DFT results

* VH2Cl6 in C2: r2SCAN+U+rVV10 shifted to the HSE06 gap calculated optical absorption onset relative to Eg 0.16 eV, direct-transition absorption onset at α = 10 × 10⁴ cm⁻¹ 3.96 eV, coefficient of direct absorption for 589 nm light 0.00 per μm, theoretical maximum power conversion efficiency of a 0.5 μm thick solar cell from direct absorption 6.0 %